Simulation summary

- CsSr2TcO6 (space group I-4): r²SCAN energy of formation -2.23 eV per atom
- KLu2AuO4 (space group P-3m1): r²SCAN energy of formation -2.71 eV per atom